* amorphous SiO$_2$ with 4.1×10¹⁴ OH/cm², reaction OH* + HexSH → C6H13S* + H2O (HexSH = hexanethiol), 1.45 nm² cell, gas at 10 Pa: transition-state theory on ωB97M-V//r²SCAN+rVV10 (remark: r2SCAN+rVV10 missed its lab check on sticking probabilities; one patch of a glass that a learned potential made; the slab has a lower form) log10(r$_{net}$ / s⁻¹) per site at 150 °C, competing reactions neglected -9.8, log10(r$_{net}$ / s⁻¹) per site at 250 °C, competing reactions neglected -8.2, log10(r$_{net}$ / s⁻¹) per site at 350 °C, competing reactions neglected -7.1, log10(r$_{net}$ / s⁻¹) per site at 450 °C, competing reactions neglected -6.3
* amorphous Al$_2$O$_3$ with 7.2×10¹⁴ OH/cm², reaction MoF6 → MoF5* + F* at a full inhibitor layer of butylphosphonic acid (bound by BuPO3H2 + OH* → PC4H10O3* + H2O; 5.4 per nm²), less one molecule per cell,, 1.11 nm² cell, gas at 10 Pa: transition-state theory on r²SCAN+rVV10 (remark: not checked against measurements; a higher saddle may lie on the way; an unconfirmed saddle; one patch of a glass that a learned potential made; the product can fall back, so it assumes a further step that takes 1 s; the reference layer relaxed to a lower form; the slab has a lower form; with estimated vibrations) log10(r$_{net}$ / s⁻¹) per site at 250 °C, competing reactions neglected -2.6, log10(r$_{net}$ / s⁻¹) per site at 400 °C, competing reactions neglected -3.6, log10(r$_{net}$ / s⁻¹) per site at 550 °C, competing reactions neglected -5.2
* amorphous Si$_3$N$_4$ film surface with NH$_2$ and NH site densities of 4.3 and 4.3 nm⁻², respectively, reaction N-H* + MoCl5 → N-MoCl4* + HCl at a full inhibitor layer of acetic acid (bound by AcOH + NH2* → C2H3O2* + NH3; 4.3 per nm²), 1.16 nm² cell, gas at 10 Pa: transition-state theory on r²SCAN+rVV10 (remark: not checked against measurements; a higher saddle may lie on the way; from a constrained structure, not a true saddle; its edge-sharing tetrahedra may be unusually reactive; one patch of a glass that a learned potential made; the by-product is still bonded; the slab has a lower form; with estimated vibrations) log10(r$_{net}$ / s⁻¹) per site at 250 °C, competing reactions neglected 1.9, log10(r$_{net}$ / s⁻¹) per site at 400 °C, competing reactions neglected 1.0, log10(r$_{net}$ / s⁻¹) per site at 550 °C, competing reactions neglected 0.5
* bare Ru(0001), reaction [C6H15O3Si]* + Ru(EtCp)(dmpd) → dmpd* + [C6H15O3Si]Ru(EtCp)* (Ru(EtCp)(dmpd) = (2,4-dimethylpentadienyl)(ethylcyclopentadienyl)ruthenium) at a full inhibitor layer of trimethoxy(propyl)silane (bound by Si(nPr)(OMe)3 → SiC6H15O3* + ½ H2; 1.9 per nm²), 1.57 nm² cell, gas at 10 Pa: transition-state theory on rev-vdW-DF2//r²SCAN+rVV10 (remark: not checked against measurements; from a constrained structure, not a true saddle; the final products' energy is unknown; with estimated vibrations) log10(r$_{net}$ / s⁻¹) per site at 150 °C, competing reactions neglected -43.1, log10(r$_{net}$ / s⁻¹) per site at 250 °C, competing reactions neglected -35.1, log10(r$_{net}$ / s⁻¹) per site at 350 °C, competing reactions neglected -29.6
* amorphous HfO$_2$ with 6.7×10¹⁴ OH/cm², reaction C2F3O2* + H* → CF3COOH at a full inhibitor layer of CF3COOH (bound by CF3COOH + OH* → C2O2F3* + H2O; 4.2 per nm²), 1.19 nm² cell: transition-state theory on r²SCAN+rVV10 (remark: this method missed its lab check on layers' densities and losses; an upper limit; one patch of a glass that a learned potential made; the loss may only thin the layer) log10(r$_{net}$ / s⁻¹) per site at 150 °C, competing reactions neglected -7.1, log10(r$_{net}$ / s⁻¹) per site at 250 °C, competing reactions neglected -3.3, log10(r$_{net}$ / s⁻¹) per site at 350 °C, competing reactions neglected -0.7, log10(r$_{net}$ / s⁻¹) per site at 450 °C, competing reactions neglected 1.1
* clean W(110), reaction HfCp2Me2 → Hf(C5H5)2Me* + Me* (HfCp2Me2 = bis(cyclopentadienyl)dimethylhafnium), 1.13 nm² cell, gas at 10 Pa: transition-state theory on r²SCAN+rVV10 (remark: this method missed its lab check on sticking probabilities; the adsorbed molecule has a nearly broken bond; the product can fall back, so it assumes a further step that takes 1 s) log10(r$_{net}$ / s⁻¹) per site at 150 °C, competing reactions neglected -12.8, log10(r$_{net}$ / s⁻¹) per site at 250 °C, competing reactions neglected -10.2, log10(r$_{net}$ / s⁻¹) per site at 350 °C, competing reactions neglected -8.4, log10(r$_{net}$ / s⁻¹) per site at 450 °C, competing reactions neglected -7.1